Simulation summary

With hybrid DFT (HSE06), we obtain for CuSbTe (space group C2/c) a computed band gap of 0.21 eV. With SevenNet-l3i5 (machine-learned potential), we obtain for Ca4AsPF2 (space group Pmm2) a bulk modulus of 50 GPa. Calculations on Mg4CdZnO6 (space group P2/m) with DFT (PBEsol) yield an energy of formation of -2.21 eV per atom. Calculations on InGaAsSb (space group R3m) with DFT (PBEsol) yield a lattice constant a of 4.311 Å, a lattice constant c of 42.45 Å, a density of 5.561 g/cm³ and a mean distance to the nearest neighbour of 2.590 Å. With DFT (r2SCAN), we obtain for Ga8As7Sb (space group P-4m2) a volume of 23.5 Å³ per atom. Calculations on N3Cl (space group Cmc2_1) (at 2 GPa) with HISS yield a computed band gap of 4.37 eV. Calculations on ScIn2N3 (space group Immm) with PET-OMat-S (machine-learned potential) yield a shear modulus (Hill average) of 95.37 GPa, a Young's modulus (Hill average) of 240.7 GPa, a Poisson's ratio (Hill average) of 0.262, a longitudinal speed of sound in a polycrystal of 6.511 km/s, a transverse speed of sound in a polycrystal of 3.698 km/s and an elastic Debye temperature of 526.5 K. Calculations on WMoS4 (space group P-6m2) (uniaxial ε_[11-20] = -3%, ε_⊥ = 0) with rev-vdW-DF2 (remark: without LO-TO splitting) yield a top optical phonon of 466 cm⁻¹. Calculations on Ca4Bi2O (space group I4/mmm) with DFT (PBEsol) yield a lowest optical phonon at the zone centre (negative if imaginary) of 59.64 cm⁻¹. Calculations on Cd3Hg2S4Te (space group Imm2) ((100) biaxial strain, ε = +1.5%) with Stillinger-Weber (force field) yield a volume of 27.0 Å³ per atom. With WC, we obtain for SrYAu2Ga2 (space group P-3m1) a computed band gap of 0.00 eV. With DFT (r2SCAN), we obtain for HfNbAg (space group P4/nmm) a computed band gap of 0.00 eV. With DFT (PBEsol), we obtain for Zn2Mg2SeTe3 (space group R3m) (remark: without LO-TO splitting) a top optical phonon of 288 cm⁻¹. With AM05, we obtain for Cu2IrZn (space group P4/mmm) a computed band gap of 0.00 eV. With DFT (PBEsol), we obtain for Y2Sc2AlN5 (space group R3m) (uniaxially strained by +1% along [1-100]) a volume of 11.9 Å³ per atom. With revTPSS, we obtain for CaCdSi (space group P6_3/mmc) a density of states within about 0.2 eV of the Fermi level of 0.167 states/eV per atom.